Simulation summary

According to ωB97M-V//ωB97X-D3(BJ), gaseous AlBr3(thf) (name: tribromo(tetrahydrofuran)aluminium) has an Al(3s) character of the attached electron's orbital after anion fragmentation of 36 %, a Br(4p) character of the attached electron's orbital after anion fragmentation of 29 %, an Al(3p) character of the attached electron's orbital after anion fragmentation of 26 %, a portion of the attached electron's MO in the fragmented anion not spanned by the occupied free-atom shells of 8 % and a r.m.s. radius of the captured electron's orbital in the anion after dissociation of 2.2 Å.
At the ωB97M-V//ωB97X-D3(BJ) level, gaseous AlF3(PMe3) (name: trifluoro(trimethylphosphine)aluminium) (remark: the ion is at best metastable) shows an Al(3s) character of the attached electron's orbital after anion fragmentation of 44 %, an Al(3p) character of the attached electron's orbital after anion fragmentation of 33 %, a F(2p) character of the attached electron's orbital after anion fragmentation of 13 %, a portion of the attached electron's MO in the fragmented anion not spanned by the occupied free-atom shells of 8 % and a r.m.s. radius of the captured electron's orbital in the anion after dissociation of 1.9 Å.